Computed values

Calculations on holes in zinc aluminate spinel with r2SCAN + spin-orbit coupling yield a Seebeck coefficient (1e+18 cm⁻³ doping, 300 K) of 730 μV K⁻¹, a Seebeck coefficient (1e+19 cm⁻³ doping, 300 K) of 532 μV K⁻¹, a Seebeck coefficient (1e+20 cm⁻³ doping, 300 K) of 334 μV K⁻¹ and a Seebeck coefficient (1e+21 cm⁻³ doping, 300 K) of 147 μV K⁻¹.
With r2SCAN+rVV10, we obtain for Hg<sub>2</sub>SnSe<sub>4</sub> (I-4) a vibrational contribution to the free energy at 50 K of 20 meV atom⁻¹, a vibrational contribution to the free energy at 100 K of 12 meV atom⁻¹, a vibrational contribution to the free energy at 200 K of -19 meV atom⁻¹, a vibrational contribution to the free energy at 298 K of -60 meV atom⁻¹, a vibrational contribution to the free energy at 600 K of -232 meV atom⁻¹ and a vibrational contribution to the free energy at 1000 K of -519 meV atom⁻¹.
Calculations on TaW<sub>3</sub> (Immm) with r²SCAN yield a ħω_p,a of 6.7 eV, a plasma frequency along the b axis of 6.7 eV and a c-axis plasma frequency of 6.3 eV.
Calculations on LiSr<sub>4</sub>B<sub>3</sub>N<sub>6</sub> (Im-3m) with r²SCAN yield an electron Fröhlich parameter α<sub>e</sub> of 3.66, a polaronic binding energy of a conduction electron of 120 meV, an e⁻ polaron eff. mass of 0.88 mₑ, a hole Fröhlich coupling constant of 5.30, a polaron binding energy for holes of 178 meV and a hole polaron effective mass of 3.9 mₑ.
With r2SCAN+rVV10, we obtain for Ge(BF4)2 (C2) an average vibrational frequency of the germanium atoms of 133 cm^-1, an average vibrational frequency of the boron atoms of 883 cm^-1 and an average vibrational frequency of the fluorine atoms of 355 cm^-1.
Calculations on Ag2GaBO4 (I-4) with r²SCAN yield a calculated minimum vertical gap between the valence and conduction bands of 1.25 eV.
With r2SCAN+U, we obtain for Zn<sub>3</sub>CoFe<sub>8</sub>O<sub>16</sub> (P-4m2) (T/K = 600) a third-order force as a percentage of the second-order force for classical thermal displacements of 24, a % of heat-carrying phonon scattering from 4ph processes of 9 and a coherence contribution to lattice thermal conductivity in percent of 8.
With r²SCAN, we obtain for chalcopyrite magnesium silicon arsenide (T/K = 600) a phonon frequency below which 50% of the heat is carried of 52 cm^-1 and a phonon frequency below which 90% of the heat is carried of 122 cm^-1.